Crystal; System; Theory; Remark; Result
bare NiAl(110) surface; "surface Al atom (bonded to 6 Ni and 2 Al, and to F of the adsorbate; 0.2 Å above the adsorbate-free surface's top heavy atom) beside reacted CF3 (split into CF2 (on Ni) and F (on Al)), areal coverage of 1.08 per square nanometer"; r2SCAN ΔSCF on r2SCAN+rVV10 geometries; "its lab check passed, but had no case like this; other products may be lower"; "core-level Al 2p3/2 binding-energy shift (relative to the substrate's own line) 0.37 eV; initial-state part of the Al 2p3/2 shift (relative to the substrate's own line) 0.22 eV; final-state (screening) part of the Al 2p3/2 shift (relative to the substrate's own line) 0.15 eV"
bare α-Al2O3(0001); "surface Al atom (bonded to 3 O, and to Cl of the adsorbate; 0.4 Å above the adsorbate-free surface's top heavy atom; one of 2 alike) beside the adsorbed product of the step HfCl3* → HfCl2* + Cl* (earlier: HfCl4 dissociates at its bond to Cl), coverage 0.73 per nm²"; HSE06 ΔSCF on r2SCAN+rVV10 geometries; "its lab check passed, but had no case like this; the product may have lower forms"; core-level Al 2p3/2 binding-energy shift (relative to the substrate's own line) 0.49 eV
bare RuAl(110) surface; "surface Al atom (bonded to 6 Ru and 2 Al, and to O of the adsorbate; 0.1 Å above the adsorbate-free surface's top heavy atom) beside intact adsorbed HCOOH, areal coverage of 1.00 per square nanometer"; PBEsol ΔSCF on r2SCAN+rVV10 geometries; "its lab check passed, but had no case like this; at best metastable, as a reacted form is lower"; core-level Al 2p3/2 binding-energy shift (relative to the substrate's own line) 0.65 eV
bare AlN(10-10) surface; "surface Al atom (bonded to 3 N, and to N of the adsorbate; level with the adsorbate-free surface's top heavy atom; one of 3 alike) beside the adsorbed product of the step Hf(NMe2)4 → Hf(NMe2)3* + NMe2*, areal coverage of 1.08 per square nanometer"; r2SCAN ΔSCF on r2SCAN+rVV10 geometries; "its lab check passed, but had no case like this; the product may have lower forms"; "core-level Al 2p3/2 binding-energy shift (relative to the substrate's own line) 0.42 eV; initial-state part of the Al 2p3/2 shift (relative to the substrate's own line) 0.39 eV; final-state (screening) part of the Al 2p3/2 shift (relative to the substrate's own line) 0.03 eV"
bare amorphous InGaZnO4; "Al atom (in C4H10Al; bonded to 2 C, and to 2 O of the surface) of reacted AlEt3 (split into C4H10Al (on O) and C2H5 (on Ga)), coverage 0.86 per nm²"; PBEsol ΔSCF on r2SCAN+rVV10 geometries; "not checked against measurements; one small patch, and a learned potential made the glass; other products may be lower"; core-level Al 2p3/2 binding-energy shift (relative to Al bonded to 3 C in gaseous AlEt3) -0.82 eV